Computed values

r²SCAN predicts that Cu4Hg2Sn2Te7I (space group P1) (close pair) has a shortest distance between the two I atoms of 3.836 Å.
r2SCAN+D3(BJ) predicts that Bi6S11I (space group P1) (middle pair) has a shortest distance between the two I atoms of 3.672 Å.